1. Ca₂Ni₃Ge in P6₃/mmc: r2SCAN meta-GGA electronic density of states at the Fermi level N(E_F) 0.67 per eV per atom
2. WRh6Zn5 in Cmmm: r2SCAN meta-GGA electronic density of states at the Fermi level N(E_F) 0.36 per eV per atom
3. Sc₃Au₅ in P6̄2m: r2SCAN meta-GGA electronic density of states at the Fermi level N(E_F) 0.57 per eV per atom
4. ScRhSn in P6₃/mmc: r2SCAN meta-GGA electronic density of states at the Fermi level N(E_F) 0.42 per eV per atom
5. Sr2Ca3Ga4 in P21/c: r2SCAN meta-GGA electronic density of states at the Fermi level N(E_F) 0.69 per eV per atom
6. Ba₂SrAu in Cmcm: r2SCAN meta-GGA electronic density of states at the Fermi level N(E_F) 0.94 per eV per atom
7. La₂BiS in R3̄m: r2SCAN+rVV10 electronic density of states at the Fermi level N(E_F) 0.51 per eV per atom
8. YMoON2 in P1: r2SCAN meta-GGA electronic density of states at the Fermi level N(E_F) 0.25 per eV per atom
9. VFe₃Ga in Cmcm: r2SCAN meta-GGA electronic density of states at the Fermi level N(E_F) 0.60 per eV per atom
10. La₄IrPd in P2₁/m: r2SCAN meta-GGA electronic density of states at the Fermi level N(E_F) 1.03 per eV per atom
11. CaY₂Au₆ in P6/mmm: r2SCAN meta-GGA electronic density of states at the Fermi level N(E_F) 0.55 per eV per atom
12. Ti₂Ni₂Ga in Immm: r2SCAN meta-GGA electronic density of states at the Fermi level N(E_F) 0.83 per eV per atom
13. La5RuSn3 in P63/mcm: r2SCAN meta-GGA electronic density of states at the Fermi level N(E_F) 0.74 per eV per atom
14. Sr2InSn in P4/mmm: r2SCAN meta-GGA electronic density of states at the Fermi level N(E_F) 0.44 per eV per atom
15. Pr₂Ir₂O₇ in Fd3̄m: r2SCAN meta-GGA electronic density of states at the Fermi level N(E_F) 0.36 per eV per atom
16. NiRhZnGa in F4̄3m: r2SCAN meta-GGA electronic density of states at the Fermi level N(E_F) 0.51 per eV per atom
17. MoCr₅Rh₆ in P2/m: r2SCAN meta-GGA electronic density of states at the Fermi level N(E_F) 0.84 per eV per atom
18. Y2NiAu3 in Pmm2: r2SCAN meta-GGA electronic density of states at the Fermi level N(E_F) 0.64 per eV per atom
19. DyAgSi in P-62m: r2SCAN meta-GGA electronic density of states at the Fermi level N(E_F) 0.13 per eV per atom
20. Sc₂GaSi₂ in P4/mbm: r2SCAN meta-GGA electronic density of states at the Fermi level N(E_F) 0.29 per eV per atom
21. SrIrSb in Pnma: r2SCAN meta-GGA electronic density of states at the Fermi level N(E_F) 0.53 per eV per atom
22. TmPdZn in P-62m: r2SCAN meta-GGA electronic density of states at the Fermi level N(E_F) 0.66 per eV per atom
23. Ba₂Ni₂Sn₂N in C2/m: r2SCAN meta-GGA electronic density of states at the Fermi level N(E_F) 0.43 per eV per atom
24. Zr₅As₂Te₄ in R3̄m: r2SCAN+rVV10 electronic density of states at the Fermi level N(E_F) 0.28 per eV per atom
25. Nb₂Ru₅B₂Sb in P4/mbm: r2SCAN meta-GGA electronic density of states at the Fermi level N(E_F) 0.19 per eV per atom
26. Y₂WCrSi₂C in Cm: r2SCAN meta-GGA electronic density of states at the Fermi level N(E_F) 0.27 per eV per atom
27. LaCu₄Si₃ in P4/mmm: r2SCAN meta-GGA electronic density of states at the Fermi level N(E_F) 0.35 per eV per atom
28. Ca₂Pt₃GeSi₄ in P4̄m2: r2SCAN meta-GGA electronic density of states at the Fermi level N(E_F) 0.38 per eV per atom
29. Zr₃BS₂ in C2/m: r2SCAN meta-GGA electronic density of states at the Fermi level N(E_F) 0.25 per eV per atom
30. ScZrAu₄ in P4/mmm: r2SCAN meta-GGA electronic density of states at the Fermi level N(E_F) 0.31 per eV per atom
31. Pd₃S₄ in Fd3̄m: r2SCAN meta-GGA electronic density of states at the Fermi level N(E_F) 0.28 per eV per atom
32. TiWIr₆ in P6̄m2: r2SCAN meta-GGA electronic density of states at the Fermi level N(E_F) 0.36 per eV per atom